Computed values

Calculations on SnTiHfS6 (No. 8) with rev-vdW-DF2 yield an atomic volume of 22 A^3/atom.